Formula; Symmetry; System; Method; Remark; Result
ScPtGa; Pnma; (100) top surface, current in that plane and perpendicular to [010], single crystal with fully diffuse surfaces; r2SCAN + a Boltzmann size-effect model; "not checked against measurements; its bulk resistivity comes from a calculation that missed its lab check"; "square-wire resistivity at 295 K (5 nm wide) 81.8 μΩ cm; square-wire resistivity at 295 K (10 nm wide) 61.4 μΩ cm; square-wire resistivity at 295 K (20 nm wide) 51.1 μΩ cm"
Ta3B4; Immm; Fuchs–Sondheimer p = 0, no grain-boundary scattering, averaged over orientations; RPBE + a Boltzmann size-effect model; "not checked against measurements; its bulk resistivity comes from a calculation that missed its lab check"; "square-wire resistivity at 295 K (5 nm wide) 31.6 μΩ cm; square-wire resistivity at 295 K (10 nm wide) 20.9 μΩ cm; square-wire resistivity at 295 K (20 nm wide) 15.5 μΩ cm; square-wire resistivity at 295 K (50 nm wide) 12.3 μΩ cm"
Pd3Be; Cmcm; averaged over orientations, single crystal with fully diffuse surfaces; r2SCAN with spin–orbit coupling + a Boltzmann size-effect model; "not checked against measurements; its bulk resistivity comes from a calculation that missed its lab check"; "square-wire resistivity at 295 K (5 nm wide) 31.1 μΩ cm; square-wire resistivity at 295 K (10 nm wide) 18.6 μΩ cm; square-wire resistivity at 295 K (20 nm wide) 12.2 μΩ cm; square-wire resistivity at 295 K (50 nm wide) 8.32 μΩ cm"
alpha-WB; -; (111)-oriented single crystal, current in the (111) plane at 90° to [1-10], completely diffuse boundary scattering at the surfaces; r2SCAN + a Boltzmann size-effect model; "not checked against measurements; its bulk resistivity comes from a calculation that missed its lab check"; "square-wire resistivity at 295 K (5 nm wide) 48.3 μΩ cm; square-wire resistivity at 295 K (10 nm wide) 33.0 μΩ cm; square-wire resistivity at 295 K (20 nm wide) 25.4 μΩ cm"
Ni3Sn4; C2/m; (001) top surface, current in that plane and perpendicular to [010], single crystal with fully diffuse surfaces; r2SCAN + a Boltzmann size-effect model; "not checked against measurements; its bulk resistivity comes from a calculation that missed its lab check"; "square-wire resistivity at 295 K (5 nm wide) 75.1 μΩ cm; square-wire resistivity at 295 K (10 nm wide) 47.0 μΩ cm; square-wire resistivity at 295 K (20 nm wide) 32.9 μΩ cm"